crystal	symmetry	system	theory	remark	result
tetragonal (P42/nmc) HfO2 with Ce on 12.5% of the cation sites, the dopants occupying adjacent cation planes in turn, normal to the c axis of the polar phase	-	unstrained Hf28Ce4O64 supercell	DFT-LDA	not checked against measurements; the tetragonal cell is distorted, and is tetragonal only on average	mean optical permittivity 5.58
CH3OH(a) → CH3(a) + OH(a) on the ruthenium (0001) surface	-	-	rev-vdW-DF2	this method missed its lab check	activation barrier from the adsorbed reactant 1.68 eV; energy of the transition state relative to the gas-phase reactant 0.92 eV
amorphous In-Ga-Zn oxide (In:Ga:Zn = 1:2:1)	-	Ga atom (neighbours O at 1.80, 1.90, 1.92, 2.02 and 2.20 Å; H at 2.19 Å; nearest metal In at 2.99 Å; 2.19 Å from the defect) at interstitial H (charge 0; as H on metal; nearest metals Zn at 1.8 Å, Ga at 2.2 Å, In at 3.2 Å, In at 3.3 Å and Ga at 3.3 Å)	LAK on r2SCAN geometries	a learned potential made the glass; the structure isn't a minimum in HSE06; this form is never the stable one in HSE06	net s spin on the atom (in its PAW sphere) -0.006 electrons; net p spin on the atom (in its PAW sphere) -0.003 electrons; net d spin on the atom (in its PAW sphere) 0.010 electrons
amorphous oxide with a metal composition of In:Ga:Zn = 4:2:3	-	Ga atom (neighbours O at 1.81, 1.84 and 1.85 Å; H at 1.63 Å; nearest metal Zn at 2.79 Å; 1.63 Å from the defect) at an O vacancy holding one H (charge +1; as H on metal; the missing O was bonded to 1 In, 1 Ga and 1 Zn; nearest metals Ga at 1.8 Å, In at 2.1 Å, Zn at 2.4 Å, In at 3.2 Å and Zn at 3.3 Å)	r2SCAN meta-GGA	such values missed their lab check; a learned potential made the glass	quadrupole coupling C_Q of ⁷¹Ga -11.3 MHz; field-gradient asymmetry η 0.40
a Si dangling bond (backed by two Si and one O) near the interface of SiO2 on Si0.75Ge0.25(001) strained to Si	-	0.7 Å into the Si0.75Ge0.25 from interface 2, total charge 0, reaction: Si-H → bare Si + H on a nearby anion	HISS + transition-state theory with a kT/h prefactor	one path at one site in one model; the same calculation in HSE06 missed its lab check	log10 of the zero-point-corrected forward rate per second (at 125 °C) -30.4; log10 of the zero-point-corrected forward rate per second (at 400 °C) -12.5; log10 of the zero-point-corrected reverse rate per second (at 125 °C) 5.5; log10 of the zero-point-corrected reverse rate per second (at 400 °C) 8.8
Si(001)-2×1 surface without adsorbates	-	band of the scissor of GeH2 bonded to Ge and Si (mixed with the scissor of GeH2 bonded to Ge; one mode per cell) at the reacting site after the step Ge2H6(g) → Ge2H5* + H* (at neighbouring atoms of two dimers in one row (bare Si and bare Si)), cell area 2.4 nm²	r2SCAN+rVV10	the product may have lower forms	harmonic wavenumber 842 cm-1; harmonic wavenumber with D in place of H 600 cm-1
SiH2Cl2 adsorbed on bare Mo(110)	-	coverage 0.89 per nm², intact	vdW-DF2	at best metastable, as a reacted form is lower in r2SCAN+rVV10	shortest bond from adsorbate Si to surface Mo 2.56 Å
the gas-phase dissociative electron attachment e⁻ + GeMe(OMe)3 → Ge(OMe)3⁻ + CH3	-	-	B2GP-PLYP-D3(BJ)//ωB97X-D3(BJ)	not checked against measurements	thermochemical threshold energy at 0 K 0.93 eV
hydrolysis of the Si–N bond in the SiCN cluster model Si(OH)3-N(CH3)2 by H2O in aqueous solution	-	neat H₂O, associative path, 3 added explicit H₂O	PBE0-D3(BJ)/SMD//B3LYP-D4	this method missed its lab check; ωB97M-V's Si-N barriers are far below those from measured etch rates	Gibbs energy barrier at 25 °C (largest rise from the reactants or any minimum reached first) 51.9 kJ/mol; log10 of the Eyring rate per bond in s⁻¹ (25 °C, in pure water) 3.7
amorphous HfO2	-	reaction Hf-O + HCl → Hf-Cl + H-O of one molecule with one Hf-O bond, at one 2.12 Å bond picked as typical, with the attacked Hf bonded to 7 O, and the leaving O to 4 Hf at angles of 97°, 103° and 104° to the bond	r2SCAN+rVV10	a learned potential made the glass; other bonds change too; the molecule falls apart with no barrier; the attacked bond doesn't fully break; includes a lasting rearrangement of the glass	zero-point correction to the reaction energy (from the free gas and the empty glass) 0.16 eV
formation of the I⁺ fragment ion from gaseous PtI2⁺ by neutral loss of PtI	-	-	ωB97M-V//ωB97X-D3(BJ)	not checked against measurements; unsure, as CCSD(T) disagrees; includes a large, rough spin-orbit shift; the ion may have a lower form	dissociation energy at 0 K 3.20 eV
clean (110) surface of tungsten	-	reaction ZrCp(NMe2)3 → Zr(C5H5)(NMe2)2* + NMe2* (ZrCp(NMe2)3 = (cyclopentadienyl)tris(dimethylamido)zirconium), 1.13 nm² supercell	optB88-vdW//r2SCAN+rVV10	not checked against measurements	reaction energy (from the separated reactants to the adsorbed products, with the surface annealed) -3.76 eV
polar orthorhombic (Pca21) ZrO2 with Mn on 9.38% of the cation sites and compensating vacancies on 4.69% of the O sites	-	stress-free, one quasi-random Zr29Mn3O61 cell	r2SCAN+rVV10	a more distorted form of the stress-free polar phase is lower	mean Born effective charge of Mn 2.45 e; mean Born effective charge of Zr 5.32 e; mean Born effective charge of O -2.65 e
yttrium aluminum garnet (Al5O12Y3)	-	point defect B_i	DD-RSH-CAM	-	distance from the B atom to its nearest neighbour, O (charge +3) 1.45 Å; distance from the B atom to its nearest neighbour, O (charge +1) 1.35 Å; distance from the B atom to its nearest neighbour, O (charge 0) 1.39 Å; distance from the B atom to its nearest neighbour, O (charge -1) 1.34 Å
Ge(110) with a single hydrogen atom chemisorbed on each first-layer germanium atom	-	etch step (*Ge)(*GeH)GeF2 + HF(g) + H2O(g) → (*Ge)GeF3 + *GeH2 + H2O(g) (HF breaking the Ge-Ge chain bond, with H2O as the proton's relay; once the site has reacted with 1 HF), 1.36 nm² surface cell	r2SCAN+rVV10	-	change in the cell's outward dipole (at the transition state, from the surface before the step) 0.09 e Å; Hirshfeld charge of the reacting F atom (at the transition state) -0.18 e; Hirshfeld charge of the reacting O atom (at the transition state) -0.11 e; change in the cell's outward dipole (after the step, with any gaseous product gone, from the surface before the step) -0.18 e Å
InP	-	point defect F_P, 1E20 defects/cm3 of charge +2, F relaxes away from the ideal site, phonon scattering by carriers not included	PBEsol (partly with r2SCAN force constants) + T-matrix and Boltzmann transport	the same calculation in r2SCAN missed its lab check on dopants that give free carriers; the defect's scattering is probably a little low; rough, as an atom is too loosely held to be harmonic	lattice thermal conductivity at 300 K (with only the defect's force-constant change) 11.2 W/(m K)
the bcc Mo(110) / CsCl-type IrAl(110) junction	-	listed from the bottom up, matched at 4:2 surface cells, strained by up to 2.6%, close-packed rows parallel	LAK + Landauer transport	the same calculation in r2SCAN missed its lab check on sharp joins of pure metals; an idealized interface	specific resistance 9.79 fΩ m²; mean electron reflection probability (incident from the lower Mo) 93.0 %; mean electron reflection probability (incident from the upper IrAl) 69.5 %; Landauer conductance per area 0.08298 ×10¹⁵ S/m²
Ir interstitial in a-Ru37Ta37N26	-	initially placed in the largest voids and relaxed, averaged over sites	PBEsol on r2SCAN geometries	not checked against measurements; a learned potential made the glass	solution energy (against bulk Ir) 0.93 eV
GaInO4Zn	P2/m	Al_Ga-F_i complex, Ga and Zn ordered in rows, charge 0, spin 1/2, about C1 symmetry, nucleus: F with 1 Al at 1.78 Å and 2 Zn at 1.97 to 2.13 Å, part of the defect, 2.18 Å from the atom with the most spin	PBEsol on HSE06 geometries	in a test radical the isotropic part was over 25% off the all-electron value	isotropic ¹⁹F hyperfine coupling a 24.1 MHz; axial ¹⁹F hyperfine coupling b (A∥ = a + 2b) 107 MHz
first-order saddle point on the gas-phase reaction path from HfI4 + Si(OOH)(OSiH3)3 to Hf(OOSi(OSiH3)3)I3 + HI	-	singlet path; second reactant: a molecular model of a hydroperoxide; surface modeled: silica	ωB97X-D3(BJ)	another of the model's groups binds in the highest saddle, which may lie too low	Hf-I distance (breaking bond) 3.06 Å; Hf-I Mayer bond order (breaking bond) 0.44; H-O distance (breaking bond) 1.50 Å; H-O Mayer bond order (breaking bond) 0.19; Hf-O distance (forming bond) 2.14 Å; Hf-O Mayer bond order (forming bond) 0.56
wurtzite GaN with B on 2.08% of the cation sites	-	stress-free, one quasi-random Ga47BN48 cell, single domain	DFT-LDA	not checked against measurements	piezoelectric constant e33 0.79 C/m²; piezoelectric constant e31 -0.46 C/m²; piezoelectric constant e15 -0.31 C/m²; piezoelectric constant e31,f of a clamped film -0.65 C/m²
the second transition state in the aqueous oxidation of the Si-Si bond of Si(SiH3)3-SiH3 (a cluster model of silicon) by H2O2	-	3 further explicit waters, etchant at 1 mol/L, multistep oxidation; at this point: Si-O forms, Si-Si breaks, O-O breaks and H transfer	B3LYP-D4/C-PCM	-	Si-Si distance (bond to the leaving group) 2.463 Å; magnitude of the imaginary frequency 483 cm-1; Si-O distance (forming bond) 2.573 Å; angle between the forming bond and the bond to the leaving group 42 degrees
the (11-21)[1-100] symmetric tilt grain boundary in hcp Re	-	-	RPBE	not checked against measurements	work of separation 6.21 J/m²
Si2Ti	Fddd	V_Si–C complex, carbon with 3 Si and 1 Ti in its coordination shell	r2SCAN meta-GGA	-	Bader charge of C -2.45 e; Bader volume of C 15.6 Å³
bare TiN(100)	-	reaction [CH3O]* + Ru(EtCp)2 → EtCp* + [CH3O]Ru(EtCp) (Ru(EtCp)2 = bis(ethylcyclopentadienyl)ruthenium) at a full inhibitor layer of trimethoxy(propyl)silane (bound by Si(nPr)(OMe)3 → SiC5H13O2* + CH3O*; 1.7 per nm²), less one molecule per cell,, 1.78 nm² cell	r2SCAN+rVV10	not checked against measurements	reaction energy (from the separated reactants to the separated products) 2.49 eV
rock salt AlN with Cr on 50% of the cation sites	-	stress-free, one quasi-random Al24Cr24N48 cell	HSE06 on r2SCAN+rVV10 geometries	not checked against measurements; an electronic state is unsure	highest filled level relative to the wurtzite phase's (aligned at the anions) -1.34 eV; lowest empty level relative to the wurtzite phase's (aligned at the anions) -0.11 eV
alpha-Al2O3	R-3c	point defect Br_O, total magnetization (μB): 1 for q = +2, 0 for q = +1, metastable minimum for q = +2	r2SCAN meta-GGA	one charge is never the lowest (negative U); one charge would lose its carrier to a band; from an extrapolated curve; such values missed their lab check	relaxation energy (charge +2, from the geometry of charge +1) 0.67 eV; Huang Rhys factor (charge +2, from the geometry of charge +1) 14
alpha-quartz O2Si	P3221	point defect O_i, charge 0, C1 symmetry, local vibrational mode: the highest of 2, in a phonon gap	r2SCAN meta-GGA	-	share of the mode's kinetic energy (on an O 1.48 Å from the defect's O) 0.47; share of the mode's kinetic energy (on the defect's O) 0.31; share of the mode's kinetic energy (on a nearby Si) 0.09; share of the mode's kinetic energy (on a Si 1.65 Å from the defect's O) 0.04; angle of the motion from the c axis (for the defect's O) 28 degrees
gas-phase silyl group transfer between WOCl4 and SiHCl3 producing WO(SiCl3)Cl3 and HCl	-	-	ωB97X-D3(BJ)	-	reaction entropy at 298 K and 1 bar -14.6 J/(mol K); zero-point contribution to the reaction enthalpy -6.2 kJ/mol
*CH2C + *O → *CHC + *OH on Pt(111)	-	-	rev-vdW-DF2	-	C-H distance in the transition state (breaking bond) 1.41 Å; H-O distance in the transition state (forming bond) 1.21 Å; magnitude of the transition state's imaginary frequency (rigid slab) 1329 cm-1; net Bader charge on the adsorbate in the transition state -0.71 e; zero-point correction to the forward barrier -0.17 eV
Pt2Ta	Cmcm	DFT structure at the r2SCAN level, a axis longest and c shortest	r2SCAN meta-GGA	-	ballistic conductance per area (across the (001) plane) 0.535 ×10¹⁵ S/m²; ballistic conductance per area (across the (100) plane) 0.415 ×10¹⁵ S/m²; ballistic conductance per area (across the (010) plane) 0.484 ×10¹⁵ S/m²; ballistic conductance per area (across the (110) plane) 0.480 ×10¹⁵ S/m²; ballistic conductance per area (across the (101) plane) 0.516 ×10¹⁵ S/m²; ballistic conductance per area (across the (011) plane) 0.476 ×10¹⁵ S/m²
model 3 of the polar SiO2/4H-SiC interfaces	-	O atom (bonded to 2 Si at 1.57 to 1.58 Å with an angle of 156°; 3.8 Å from the defect's centre; 2.8 Å into the amorphous SiO2 from the interface at the Si face (0001) of 4H-SiC) at a Si dangling bond (backed by three C) with added F (charge 0; 0.1 Å into the amorphous SiO2 from the interface at the Si face (0001) of 4H-SiC) in a stack	PBEsol ΔSCF on HSE06 geometries	atoms' shifts narrowly missed their lab check; one small model of the interface	core-level O 1s binding-energy shift (relative to the mean line inside the amorphous SiO2 without the defect) -0.54 eV; initial-state part of the O 1s shift (relative to the mean line inside the amorphous SiO2 without the defect) -0.52 eV; final-state (screening) part of the O 1s shift (relative to the mean line inside the amorphous SiO2 without the defect) -0.02 eV